Q: What does PBEsol on r2SCAN+rVV10 geometries give for a free-standing (111) film of 5 cation layers cut from polar orthorhombic (Pca21) Hf0.5Zr0.5O2 (polar axis c, Hf and Zr in alternate planes, 1×2 cell, with 1 × (F⁻ added on the positive face and O replaced by F on the negative face) per 91 Å² cell) (remark: not checked against measurements; includes the effect of the field from its faces' net charge)?
A: The excess energy per surface area (mean of both faces, relative to the crystal and free HF and H2O at 0 K) is 1.045 J/m², the energy relative to the bulk monoclinic (P21/c) phase and free HF and H2O at 0 K is 351.2 meV per cation and the energy change from the bare film (per pair of charges put on the faces, taking up HF and giving off H2O, negative if favorable) is -3.460 eV.

Task: estimate the transition-state theory on ωB97M-V//r2SCAN+rVV10 result for HfCl4 adsorbed on a full inhibitor layer of ethanethiol (bound by EtSH + OH* → C2H5S* + H2O; 3.3 per nm²), less one molecule per cell, on amorphous HfO2 with 6.7 OH per nm² (1.19 nm² cell, gas at 10 Pa) (remark: not checked against measurements; one patch of a glass that a learned potential made; with estimated vibrations).
Answer: log10 of the equilibrium fractional coverage by the intact molecule, ignoring reactions (250 °C) 0.0

Q: What does r2SCAN+rVV10 give for the etch step (*Ge)(*GeH)2GeF + HF(g) + NH3(g) → (*Ge)(*GeH)GeF2 + *GeH2 + NH3(g) (HF breaking the Ge-Ge chain bond, with NH3 as the proton's relay) on H-covered Ge(110) with one adatom bound to each topmost Ge (1.36 nm² surface cell)?
A: The Ge-F distance at the transition state (a bond that the reaction forms) is 1.83 Å, the N-H distance at the transition state (a bond that the reaction forms) is 1.01 Å, the Ge-H distance at the transition state (a bond that the reaction forms) is 1.70 Å, the F-H distance at the transition state (a bond that the reaction breaks) is 2.19 Å, the N-H distance at the transition state (a bond that the reaction breaks) is 1.76 Å and the Ge-Ge distance at the transition state (a bond that the reaction breaks) is 2.83 Å.

Task: estimate the PBE0-D3(BJ) result for gaseous BMe2(SH).
Answer: dipole moment 1.16 D, HOMO energy -7.85 eV, computed HOMO-LUMO gap 7.41 eV, zero-point energy 228.8 kJ/mol, standard entropy at 298 K 326 J/(mol K) and harmonic wavenumber of the strongest infrared band 1116 cm-1

Task: estimate the r2SCAN-D4/SMD//B3LYP-D4 result for the aqueous cleavage of the Si-C bond of Si(OH)3-C≡CH (a cluster model of a low-k film, as made or after a plasma) by water (3 further explicit waters, in pure water, associative path) (remark: this method missed its lab check).
Answer: Gibbs energy barrier at 25 °C (largest rise from the reactants or any minimum reached first) 98.5 kJ/mol and log10 of the Eyring rate per bond in s⁻¹ (25 °C, in pure water) -4.5

Task: estimate the r2SCAN+rVV10 result for the etch step *NH + HBr(g) → Br (on 1 Ga) + *NH-H (HBr splitting its H-Br bond) on GaN(10-10) with each surface Ga terminated by one F and each surface N by one H (0.99 nm² surface cell).
Answer: zero-point correction to the activation barrier (from the adsorbed state) -0.05 eV, zero-point correction to the transition-state energy (relative to the separated reactants) -0.02 eV, zero-point correction to the adsorption energy before reaction 0.03 eV and zero-point correction to the reaction energy (from the separated reactants to the product) 0.16 eV

Q: What does r2SCAN with HSE06 band edges give for Co on Si's site in 3C-SiC (F-43m) (with the pure elements as reservoirs) (remark: not checked against measurements)?
A: The formation energy with Fermi level in mid gap is 3.70 eV and the most stable charge with Fermi level in mid gap is 1 e.

Q: What does LDA give for NaCl-type AlN with 16.7% Zn and 16.7% Si substitution on the cation sublattice (zero stress, one Al<sub>32</sub>Zn<sub>8</sub>Si<sub>8</sub>N<sub>48</sub> special quasirandom structure (SQS)) (remark: not checked against measurements)?
A: The lattice constant a is 4.030 Å.

Task: estimate the ωB97M-V//PBE0-D3(BJ) result for the gas-phase reaction Ir(thd)(chd) + H2 → IrH(chd) + Hthd (chd: 1,3-cyclohexadiene, thd: 2,2,6,6-tetramethyl-3,5-heptanedionato) (remark: not checked against measurements).
Answer: reaction enthalpy at 298 K 158.1 kJ/mol, Gibbs energy of reaction at 298 K and 1 bar 133 kJ/mol, Gibbs energy of reaction at 500 K and 1 bar 115 kJ/mol and Gibbs energy of reaction at 700 K and 1 bar 97 kJ/mol

Task: estimate the r2SCAN + Landauer transport result for the asymmetric 60° grain boundary (3 1 -12)/(0 0 1) in D023 Al3Zr (remark: this method missed its lab check on pure metals' clean boundaries).
Answer: specific resistance 3.73 fΩ m², mean electron reflection probability (incident from the (3 1 -12) grain) 61.2 %, mean electron reflection probability (incident from the (0 0 1) grain) 49.6 % and Landauer conductance per area 0.1487 ×10¹⁵ S/m²

Q: What does HSE06 on r2SCAN geometries give for an In atom (bonded to 6 O; 3.79 Å from the defect) at an O vacancy holding two H (charge +2; as one H on metal and a hydroxyl; the missing O was bonded to 1 In, 1 Ga and 1 Zn; nearest metals Zn at 1.7 Å, Ga at 2.0 Å, In at 2.8 Å, Zn at 3.3 Å and Zn at 3.3 Å) in amorphous 5:1:6 indium-gallium-zinc oxide (remark: such values missed their lab check, which had only other elements; a learned potential made the glass)?
A: The quadrupole coupling C_Q of ¹¹⁵In is -140 MHz.

Q: What does RPBE give for interstitial C at the Al<sub>3</sub>Sc(111)/Ta-terminated WC-type TaN(0001) interface (one solute per 0.87 nm² of interface, lattice-matched at 1:4 surface cells with a 0° twist, mismatch strain of -1.6% and -1.6% taken up by TaN) (remark: the same calculation in r2SCAN missed its lab check; an idealized interface, with no sites tried inside the TaN; a lower, rearranged form isn't counted; the conductor would break within itself first)?
A: The Rice-Wang change in the work of separation per solute atom (negative if embrittling) (solute on the Al3Sc fracture surface) is 0.05 eV.

Task: estimate the r2SCAN+rVV10 on rescaled rev-vdW-DF2 geometries result for Ge in place of one Ru atom 2.3 Å below the Ru(10-11) surface (remark: the same calculation in rev-vdW-DF2 missed its lab check on pure metals).
Answer: substitution energy (Ge taken from solid Ge, Ru returned to solid Ru) 0.36 eV and segregation energy (from the like site 4.4 Å deep, negative if this site is favored) 0.18 eV

Task: estimate the DD-PBE0 result for a substitutional nitrogen impurity (N_O) in amorphous InGaZnO<sub>4</sub> (on the oxygen site formerly bound to gallium at 1.86 Å, indium at 2.17 Å and zinc at 2.18 and 2.19 Å) (remark: a learned potential made the glass; not checked against measurements, and a related check on crystals missed; one site in one model).
Answer: transition level below conduction band (+1/-1) 0.95 eV and transition level above valence band (+1/-1) 2.58 eV

Task: estimate the r2SCAN with HSE06 band edges + a polaron self-interaction correction result for Si on P's site in zinc-blende AlP (F-43m) (remark: may be too deep; this method missed its lab check).
Answer: transition level above valence band (0/-1) 0.93 eV and transition level below conduction band (0/-1) 1.35 eV

Q: What does r2SCAN-D4//ωB97X-D3(BJ) give for the gas-phase dissociative ionization e⁻ + AlH(nPr) → Al(nPr) + H⁺ + 2 e⁻ (remark: not checked against measurements)?
A: The thermochemical threshold energy at 0 K is 15.87 eV.

Q: What does RPBE on r2SCAN geometries give for molybdenum at an interstitial site (Mo<sub>i</sub>) in WSi<sub>2</sub> (I4/mmm) (remark: not checked against measurements; may not be converged with the cell's size)?
A: The solution energy (against bulk Mo) is 7.64 eV.

Q: What does ωB97M-V//ωB97X-D3(BJ) give for the gas-phase oxidative addition Ni(CO)3 + SiH2Cl2 → Ni(SiH2Cl)Cl(CO)3 (remark: this method missed its lab check on transition metals' reaction enthalpies; a species has a lower, rearranged form; the path may end in a higher isomer of the product)?
A: The reaction enthalpy at 298 K is 61.0 kJ/mol, the Gibbs energy of reaction at 100 °C and 1 bar is 121.1 kJ/mol, the Gibbs energy of reaction at 200 °C and 1 bar is 138.2 kJ/mol, the Gibbs energy of reaction at 300 °C and 1 bar is 155.2 kJ/mol and the Gibbs energy of reaction at 400 °C and 1 bar is 172.2 kJ/mol.

Task: estimate the r²SCAN result for interstitial N<sub>2</sub> in amorphous In-Zn-O (In:Zn = 5:1) (charge 0, as an N2 molecule, with N bonded to In at 2.53 Å, and N bonded to no metal) (remark: a learned potential made the glass).
Answer: N-N bond length 1.099 Å, highest harmonic wavenumber of the defect's atoms, with the host held 2328 cm-1 and mean Bader charge of that N -0.05 e

Q: What does r²SCAN give for a germanium-on-tantalum substitution (Ge<sub>Ta</sub>) in B-Ta<sub>2</sub>O<sub>5</sub> (C2/c)?
A: The distance from the Ge atom to its nearest neighbour, O (charge -3) is 1.92 Å and the displacement of the Ge atom from the lattice site (charge -3) is 0.14 Å.

Q: What does HSE06 on r2SCAN+rVV10 geometries give for wurtzite Al<sub>0.75</sub>Sc<sub>0.25</sub>N with 4.17% Mg on the cation sublattice and 4.17% O on the anion sublattice (σ = 0, Al<sub>34</sub>Sc<sub>12</sub>Mg<sub>2</sub>N<sub>46</sub>O<sub>2</sub> SQS (one configuration), homogeneous P reversal, wurtzite → h-BN-like → inverted wurtzite)?
A: The computed band gap (at the transition state) is 3.11 eV.

Task: estimate the PBE0-D3(BJ) result for the gas-phase reaction Rh(acac)3 + H2 → RhH(acac)2 + Hacac (acac: acetylacetonato) (remark: not checked against measurements; oxidative addition wasn't searched).
Answer: activation enthalpy at 298 K (one step, from separated reactants) 158.5 kJ/mol and activation entropy at 298 K and 1 bar (one step, from separated reactants) -88 J/(mol K)

Task: estimate the PBEsol + dilute-defect thermodynamics result for Pt<sub>2</sub>Si (I4/mmm) (0.2 at.% Si-rich) (remark: the same calculation in r2SCAN missed its lab check on diffusion in compounds).
Answer: effective activation energy at 300 °C of diffusion by the Pt vacancy, formation plus migration (in the basal plane) 1.68 eV, effective activation energy at 300 °C of diffusion by the divacancy, formation plus migration (in the basal plane) 4.43 eV, effective activation energy at 300 °C of diffusion by the Pt interstitial, formation plus migration (in the basal plane) 4.45 eV and effective activation energy at 300 °C of diffusion by the Si interstitial, formation plus migration (in the basal plane) 2.16 eV

Q: What does RPBE on r2SCAN geometries give for interstitial nitrogen at a coherent (111) twin boundary in Ir (Fm-3m) (remark: not checked against measurements)?
A: The segregation energy (on the lowest site in the fault, negative if bound) is -0.022 eV.